First-principles data

PBEsol+SOC run on W2N (R-3m), at 8 GPa finished: calculated bandgap energy = 0.00 eV
HLE17 run on MnPt2 intermetallic (Immm, orthorhombic) (remark: not the ground state) finished: density of states within about 0.2 eV of the Fermi energy = 0.486 states/eV per atom, mean Fermi velocity ⟨v_F⟩ = 5.498 10⁵ m/s, spin polarisation near the Fermi level = -20.31 %, largest local magnetic moment (spin contribution) = 4.276 μB